Compound, Case, Theory, Remark, Result
the gas-phase reaction Co(CO)2(NO)(NMe3) → Co(CO)2(NO) + NMe3, -, ωB97M-V//PBE0-D3(BJ), this method missed its lab check; spin-contaminated, bond dissociation enthalpy at 298 K 105.3 kJ/mol; Gibbs energy of reaction at 298 K and 1 bar 53 kJ/mol; Gibbs energy of reaction at 500 K and 1 bar 15 kJ/mol; Gibbs energy of reaction at 700 K and 1 bar -22 kJ/mol
gas-phase reaction Ni(nacnac)2 → Ni(nacnac) + nacnac, "nacnac: N,N'-dimethyl-2,4-pentanediiminato", ωB97M(2)//PBE0-D3(BJ), not checked against measurements, bond dissociation enthalpy at 298 K 332.8 kJ/mol
gas-phase reaction GaH2(OtBu) → GaH2 + OtBu, -, ωB97M-V//PBE0-D3(BJ), not checked against measurements, bond dissociation enthalpy at 298 K 393.6 kJ/mol; Gibbs energy of reaction at 298 K and 1 bar 343 kJ/mol; Gibbs energy of reaction at 500 K and 1 bar 309 kJ/mol; Gibbs energy of reaction at 700 K and 1 bar 274 kJ/mol
gas-phase reaction Hf(NMe2)3(OSiH3) → Hf(NMe2)3 + OSiH3, -, ωB97M(2)//PBE0-D3(BJ), not checked against measurements, bond dissociation enthalpy at 298 K 594.3 kJ/mol
gas-phase reaction WO2(NEtMe)2 → WO2(NEtMe) + NEtMe, -, r²SCAN-D4//PBE0-D3(BJ), not checked against measurements, bond dissociation enthalpy at 298 K 348.9 kJ/mol
gas-phase reaction GaI2 → GaI + I, -, ωB97M(2)//PBE0-D3(BJ), not checked against measurements, bond dissociation enthalpy at 298 K 97.2 kJ/mol
gas-phase reaction MoCl5 → MoCl4 + Cl, -, CCSD(T)//PBE0-D3(BJ), -, bond dissociation enthalpy at 298 K 174.6 kJ/mol
gas-phase reaction Hf(NMe2)3(NEtMe) → Hf(NMe2)2(NEtMe) + NMe2, -, ωB97M-V//PBE0-D3(BJ), not checked against measurements, bond dissociation enthalpy at 298 K 399.3 kJ/mol; Gibbs energy of reaction at 298 K and 1 bar 339 kJ/mol; Gibbs energy of reaction at 500 K and 1 bar 298 kJ/mol; Gibbs energy of reaction at 700 K and 1 bar 258 kJ/mol
the gas-phase reaction MgCp(CF3) → MgCp + CF3, -, CCSD(T)//PBE0-D3(BJ), not checked against measurements, bond dissociation enthalpy at 298 K 289.4 kJ/mol
the gas-phase reaction Ag(hfac)(thf) → Ag(hfac) + THF, "hfac: hexafluoroacetylacetonato, thf: tetrahydrofuran", CCSD(T)//PBE0-D3(BJ), not checked against measurements, bond dissociation enthalpy at 298 K 84.8 kJ/mol
gas-phase reaction CuI2 → CuI + I, -, ωB97M(2)//PBE0-D3(BJ), spin-orbit coupling is treated only roughly, bond dissociation enthalpy at 298 K 163.2 kJ/mol
the gas-phase reaction ReI4 → ReI3 + I, -, ωB97M-V//PBE0-D3(BJ), a ground state's spin is unsure, bond dissociation enthalpy at 298 K 177.4 kJ/mol; Gibbs energy of reaction at 298 K and 1 bar 135 kJ/mol; Gibbs energy of reaction at 500 K and 1 bar 104 kJ/mol; Gibbs energy of reaction at 700 K and 1 bar 73 kJ/mol
the gas-phase reaction GaCl2(dmp) → GaCl2 + dmp, dmp: 3-dimethylaminopropyl, ωB97M-V//PBE0-D3(BJ), not checked against measurements, bond dissociation enthalpy at 298 K 408.5 kJ/mol; Gibbs energy of reaction at 298 K and 1 bar 343 kJ/mol; Gibbs energy of reaction at 500 K and 1 bar 297 kJ/mol; Gibbs energy of reaction at 700 K and 1 bar 253 kJ/mol
gas-phase reaction ScCl2 → ScCl + Cl, -, ωB97M-V//PBE0-D3(BJ), not checked against measurements; spin-contaminated; a ground state's spin is unsure, bond dissociation enthalpy at 298 K 488.4 kJ/mol; Gibbs energy of reaction at 298 K and 1 bar 459 kJ/mol; Gibbs energy of reaction at 500 K and 1 bar 437 kJ/mol; Gibbs energy of reaction at 700 K and 1 bar 416 kJ/mol
gas-phase reaction MoCl5(NiPr2) → MoCl5 + NiPr2, -, r²SCAN-D4//PBE0-D3(BJ), not checked against measurements; the program warned about an electronic state, bond dissociation enthalpy at 298 K 118.7 kJ/mol
gas-phase reaction TeCl(NHtBu) → TeCl + NHtBu, -, PBE0-D3(BJ), not checked against measurements; spin-orbit coupling is treated only roughly, bond dissociation enthalpy at 298 K 216.9 kJ/mol; reaction entropy at 298 K and 1 bar 167 J/(mol K)
gas-phase reaction SiH3(GeH3) → SiH3 + GeH3, -, CCSD(T)//PBE0-D3(BJ), -, bond dissociation enthalpy at 298 K 305.6 kJ/mol
gas-phase reaction ZrCl3(dmp) → ZrCl3 + dmp, dmp: 3-dimethylaminopropyl, ωB97M(2)//PBE0-D3(BJ), not checked against measurements, bond dissociation enthalpy at 298 K 373.8 kJ/mol
gas-phase reaction Ti(SiMe3)4 → Ti(SiMe3)3 + SiMe3, -, r²SCAN-D4//PBE0-D3(BJ), not checked against measurements, bond dissociation enthalpy at 298 K 188.4 kJ/mol
gas-phase reaction Mo(EtCp)(CO)2(NO) → Mo(EtCp)(CO)2 + NO, -, ωB97M-V//PBE0-D3(BJ), "not checked against measurements; unsure, as CCSD(T) disagrees; a ground state's spin is unsure", bond dissociation enthalpy at 298 K 302.6 kJ/mol; Gibbs energy of reaction at 298 K and 1 bar 251 kJ/mol; Gibbs energy of reaction at 500 K and 1 bar 214 kJ/mol; Gibbs energy of reaction at 700 K and 1 bar 177 kJ/mol
gas-phase reaction ZrF(NMe2)3 → Zr(NMe2)3 + F, -, PBE0-D3(BJ), not checked against measurements, bond dissociation enthalpy at 298 K 643.1 kJ/mol; reaction entropy at 298 K and 1 bar 132 J/(mol K)
gas-phase reaction WCl(OiPr)5 → W(OiPr)5 + Cl, -, ωB97M-V//PBE0-D3(BJ), -, bond dissociation enthalpy at 298 K 329.6 kJ/mol; Gibbs energy of reaction at 298 K and 1 bar 284 kJ/mol; Gibbs energy of reaction at 500 K and 1 bar 253 kJ/mol; Gibbs energy of reaction at 700 K and 1 bar 222 kJ/mol
gas-phase reaction NbCl4(NMe2) → NbCl4 + NMe2, -, ωB97M-V//PBE0-D3(BJ), not checked against measurements, bond dissociation enthalpy at 298 K 229.6 kJ/mol; Gibbs energy of reaction at 298 K and 1 bar 174 kJ/mol; Gibbs energy of reaction at 500 K and 1 bar 136 kJ/mol; Gibbs energy of reaction at 700 K and 1 bar 100 kJ/mol
the gas-phase reaction Si(nBu)(OMe)3 → Si(OMe)3 + nBu, -, ωB97M-V//PBE0-D3(BJ), -, bond dissociation enthalpy at 298 K 400.4 kJ/mol; Gibbs energy of reaction at 298 K and 1 bar 340 kJ/mol; Gibbs energy of reaction at 500 K and 1 bar 297 kJ/mol; Gibbs energy of reaction at 700 K and 1 bar 254 kJ/mol
the gas-phase reaction Zr(OMe)4(PH3) → Zr(OMe)4 + PH3, -, r²SCAN-D4//PBE0-D3(BJ), not checked against measurements, bond dissociation enthalpy at 298 K 13.2 kJ/mol
the gas-phase reaction MgCpEt → MgCp + Et, -, r²SCAN-D4//PBE0-D3(BJ), not checked against measurements, bond dissociation enthalpy at 298 K 210.8 kJ/mol
gas-phase reaction MoOBr3 → MoBr3 + O, -, ωB97M(2)//PBE0-D3(BJ), not checked against measurements, bond dissociation enthalpy at 298 K 619.0 kJ/mol
gas-phase reaction Fe(CO)3 → Fe(CO)2 + CO, -, r²SCAN-D4//PBE0-D3(BJ), this method missed its lab check, bond dissociation enthalpy at 298 K 183.7 kJ/mol
gas-phase reaction TaCl3(OiPr)2 → TaCl2(OiPr)2 + Cl, -, r²SCAN-D4//PBE0-D3(BJ), -, bond dissociation enthalpy at 298 K 415.1 kJ/mol
gas-phase reaction SiF3(hfac) → SiF3 + hfac, hfac: hexafluoroacetylacetonato, PBE0-D3(BJ), not checked against measurements, bond dissociation enthalpy at 298 K 435.3 kJ/mol; reaction entropy at 298 K and 1 bar 211 J/(mol K)
the gas-phase reaction PBr → P + Br, -, r²SCAN-D4//PBE0-D3(BJ), -, bond dissociation enthalpy at 298 K 286.3 kJ/mol
gas-phase reaction SeH(OMe) → SeH + OMe, -, CCSD(T)//PBE0-D3(BJ), not checked against measurements, bond dissociation enthalpy at 298 K 213.8 kJ/mol